IrGa (P213); DFT (r2SCAN); bulk elastic modulus: 218 GPa
NbWB (Fmmm, orthorhombic); DFT (r2SCAN); mass density: 12.33 g/cm³; energy relative to competing phases: 148 meV atom⁻¹; E_coh: 7.29 eV per atom; density of states at the Fermi energy: 0.26 per eV per atom
ZnTiO3 (Imma); PBE0; calculated minimum vertical gap between the valence and conduction bands: 4.93 eV; mass density: 4.81 g/cm³; vs experiment: ZnTiO3 (R-3): band gap 3.06 eV, density 5.12 g/cm³ (298 K)
K12Hg2BiTe5 (R3m, rhombohedral); hybrid DFT (HSE06); calculated band gap: 1.63 eV
SrSc3InO2 (P4/nmm, tetragonal); DFT (r2SCAN); G: 38 GPa; elastic modulus: 94 GPa
HgTiO3 (R-3, rhombohedral); r2SCAN+U; magnetic moment per atom: 0.00 μB/atom
Li2HgZnGa2S6 (C2), (021) surface; DFT (r2SCAN); E_surf: 0.54 J/m^2
ThGa3 (P63/mmc, hexagonal), H interstitial (H_i); DFT (r2SCAN); H–host binding energy for a single guest atom: -0.44 eV; volume occupied by a single inserted H atom: 1.5 Å3; change in the cell's net magnetic moment due to a single hydrogen interstitial: 0.00 Bohr magnetons